{"formula": "initially bare Ag(100), after adsorbing 9.0 O per nm²", "case": "removal of one surface atom as Ag(g), 1.33 nm² cell", "xc": "RPBE//r2SCAN+rVV10", "remark": "not checked against measurements; a rebuilt layer, which a real surface needn't reach; an upper bound", "removal energy at the easiest site found, with any ligands taken from the surface [eV]": 2.17}